Ir(111) slab with a p(2×2) array of O adatoms in threefold fcc positions (¼ monolayer), N atom (bonded to N, and to Ir of the surface) of intact adsorbed N2, surface concentration Γ = 0.98 nm⁻² | PBEsol ΔSCF on r2SCAN+rVV10 geometries | core-level N 1s binding energy (from the Fermi level, calibrated to one measured line) 400.57 eV